Computed values

optB86b-vdW gives Cu2GeI4 [P2/m] a theoretical minimum direct band gap of 1.73 eV. r²SCAN predicts that CoNdSi₂ [Cmcm] has a volume per atom of 17.1 Å^3/atom. r2SCAN+rVV10 predicts that a (1 1 2) slab of Bi₃Tl₃Ca₂ [Pmmm] has a WF of 3.80 eV. Tsu-Esaki tunnelling with the PBEsol/HSE06 barrier and PBEsol band mass gives the TiC metal gate on 1.9 nm HfO₂ over 0.7 nm SiO₂ (cap plane: 1 Ti, oxygen plane: 3 N, contact plane: 4 Al) a log10 of the gate leakage J_leak of -5.26 A/cm². r²SCAN predicts that Al₂Ba₃Ge₂ [Immm] has a ρ_calc of 4.51 g/cm3, an energy above the lowest-energy combination of other phases of -25 meV/atom, an atomisation energy per atom of 3.59 eV per atom and a density of states at the Fermi level of 0.37 per eV per atom. GGA-PBEsol gives In₄AsP₂Sb under −2% strain an excess energy over the binary phases of 35.6 meV/atom. Our DFT code (PBEsol) predicts that Si: the Si(001) surface with 1 B, 1 Ge and 1 Si added, structure 0cf4b2 has an E_rel (start = 0) of -1.37 eV. GW (G₀W₀@r2SCAN) predicts that trisodium orthonitrate [R3c] (start: r²SCAN) has a theoretical E_gap of 7.61 eV. r²SCAN gives Zr3Te [I-4] a total magnetic moment per atom of 0.00 μB/atom. r²SCAN gives CuCaSi [P6₃/mmc] a volume per atom of 20.1 Å^3/atom. r²SCAN gives K5Tl(IO3)6 [P3] a self-trapping energy of the hole polaron of 0.84 eV and a hole polaron level above the VBM of 2.28 eV. DD-r2SCANH with spin-orbit coupling gives BiSbBr6 [R3] a smallest vertical gap relative to the band gap Eg, both from DD-r2SCANH of 0.05 eV. rev-vdW-DF2 predicts that a (1 0 -1) slab of PbCa₄I₄ [C2/m] has a surface formation energy of 0.23 J m⁻². r2SCAN+rVV10 gives silver plumbite [C2/c] a ρ_calc of 8.85 g/cm3, an energy above the lowest-energy combination of other phases of 1 meV/atom and an atomisation energy per atom of 3.67 eV per atom. VASP (PBEsol) predicts that NbC (B1) at C richness 0.4 has a proportion of {100} facets of 96.6 %, an avg. workfunction of 3.81 eV, a spread in work function of 131 meV and a surface stress (mean) of 4.50 N/m. PET-MAD, on a structure that it relaxed and DFT didn't gives a (1 0 0) slab of ZrSb [P2₁3] an E_ads(H) (MLIP relaxation and energy) of -0.69 eV. HSE06 gives TlAs₄O₆I [P6/mmm] a theoretical minimum direct band gap of 4.25 eV. r2SCAN+rVV10 predicts that manganese dichloride [P-3m1] has a theoretical E_gap of 3.30 eV. Our DFT code (r2SCAN) predicts that CdTe with 25% ZnTe, doped with 10^20.6 cm⁻³ Li, grown at 1000 °C with anion share 1 has a log₁₀(p/cm⁻³) of 20.32, an acceptor binding energy of 0.0485 eV, a solid solubility as log10(atoms/cm³) of 21.20 and a supersaturation Δμ of -0.115 eV. B3LYP-D3(BJ) gives HF/trifluoroacetic acid at 120 °C and 10000 Pa (remark: the pressure is the additive's, beside 1,000 Pa of HF) a helper saddle energy (nitride) of -0.45 eV and an additive-assisted transition-state energy on oxide of 0.26 eV. VASP (PBEsol) predicts that Mg-doped (10^19 cm⁻³) CuGaS₂ alloyed with 39% CuAlS₂ and grown at 400 °C with an anion share of 1 and a Cu share of 0.1 has a log₁₀(p/cm⁻³) of 20.47, a base-10 logarithm of the compensating charge per cubic centimeter of 16.93 and a supersaturation Δμ of -0.0310 eV. r²SCAN predicts that zinc diphosphate [C2/c] has a total magnetic moment per atom of 0.00 μB/atom. r²SCAN gives NiDyB₄ [I4/mmm] an enthalpy of formation of -0.65 eV per atom. the study of doping limits (r2SCAN+rVV10, against HSE06's band edges) predicts that CaZn2As2 [P-3m1] has a p-type Fermi level limit above Ev of -1.09 eV and an n-type doping limit (E_CBM − EF) of 0.29 eV. VASP (PBEsol with hybrid band edges) gives phosphorus-doped GaSe with a dopant concentration of 10^18 cm⁻³, annealed at 500 °C after growth at 850 °C, an anion share of 1 and a hydrogen partial pressure of 10^−2 bar a log₁₀(p/cm⁻³) of 15.27, a base-10 logarithm of the compensating charge per cubic centimeter of 17.24 and a supersaturation Δμ of 0.0538 eV. r²SCAN predicts that Zn₂Cu₃Pt₅ [R-3m] has a volume per atom of 13.6 Å^3/atom. VASP (PBE) gives 20 µm of 2H-Al3GaN4, doped to 4e15 cm⁻³ a breakdown voltage of 5960 V, a peak field Epk at the breakdown voltage of 3.84 MV/cm, a log10 of the tunneling current density at breakdown of -7.77 A/cm² and an impact ionization (II) threshold for holes of 4.68 eV. r²SCAN gives PaON [Pnma] a volume per atom of 12.6 Å^3/atom. r²SCAN predicts that Mg3Rh8Tl4Sn3 [I4/mmm] has a ρ_calc of 10.84 g/cm3, an energy above the lowest-energy combination of other phases of 27 meV/atom, an atomisation energy per atom of 4.14 eV per atom and a density of states at the Fermi level of 0.29 per eV per atom. r²SCAN predicts that a neutral boron vacancy (V_B) in strontium orthoborate [R-3c] (B-rich) has a defect formation energy of 9.71 eV. GGA-PBE gives BiRh₂RbSb [I4mm] a ρ_calc of 7.42 g/cm3, an energy above the lowest-energy combination of other phases of -4 meV/atom, an atomisation energy per atom of 3.84 eV per atom and a density of states at the Fermi level of 0.41 per eV per atom. r²SCAN gives the hydrogen interstitial (Hᵢ) in SnNi₂Lu₅ [I4/mcm] a binding energy for single-H insertion of 1.16 eV, a ΔV_rel(H_i) of -0.9 Å^3 and a change in the cell's net magnetic moment due to a single hydrogen interstitial of 0.00 μ_B.